First-principles data

EuIr4B4 [P4_2/n, no. 86] was studied in GGA-PBE, where its max. atomic moment equals 6.56 μB, its saturation magnetic polarisation J_s equals 0.65 T, its absolute value of the spin polarization at E_F equals 39 % and its E(lowest non-FM order) − E(FM) equals 1 meV per magnetic atom.

TlOH [R-3m, no. 166] was studied in rev-vdW-DF2, where its atomic volume equals 18.3 Å³ per atom.